Computed values

reaction dmap* → CH3N(CH2)CH2CH(CH3)O* + H* on Ni-terminated δ-Ni2Si(100) (axes b < a < c), dmap: 1-dimethylamino-2-propoxide by rev-vdW-DF2 → C-H bond length in the transition state (breaking bond) 1.73 Å, TS imaginary mode frequency with a frozen slab (absolute value) 840 cm-1, net Bader charge of the adsorbate at the transition state -0.94 e, ZPVE correction to the forward barrier height -0.17 eV
Ti5Si3 (P63/mcm), Si on Ti's site, site of multiplicity 4 and symmetry 3.2 by PBEsol + dilute-defect thermodynamics (remark: not checked against measurements) → effective formation energy at 300 °C in the stoichiometric crystal 3.34 eV, Arrhenius formation energy at 300 °C in Si-rich material (0.2 at.% excess Si) 1.03 eV, Arrhenius formation energy at 300 °C in Ti-rich material (0.2 at.% excess Ti) 4.79 eV
the reaction SiH3SiH2* → SiH3* + SiH2* on Sc/Si-terminated ScSi(010) (axes c < a < b) by RPBE//rev-vdW-DF2 → Ea from the adsorbed reactant 0.84 eV
pair of neutral Y and Nb atoms in vacuum, most stable electronic state found, E = 0 for the dissociated atoms by scalar-relativistic ωB97M-V (remark: not checked against measurements; the basis may hold a barely bound electron too tightly) → interatomic potential at 0.35 Å 6590.5 eV